Calculated properties

formula  symmetry  case  theory  remark  result
Mg3ZnSe4  P-43m  Li on Zn's site  DD-RSH-CAM  further charges may be stable  charge-state transition level (−1/+1) referenced to the VBM 0.86 eV; charge-state transition level (−1/+1) under the CBM 3.26 eV
Sc2S3  Fddd  Mg on Sc's site, site 16g at 0.12 0.12 0.38  r²SCAN with HSE06 band edges  -  charge-state transition level (−1/0) referenced to the VBM 0.02 eV; charge-state transition level (−1/0) under the CBM 1.97 eV